compound & space group & functional & formation energy [eV/atom] \\
\hline
ordered Y$_{3}$CuAl$_{0.5}$In$_{1.5}$ & No. 107 & PET-MAD-S 1.6 (machine-learned potential) & -0.5 \\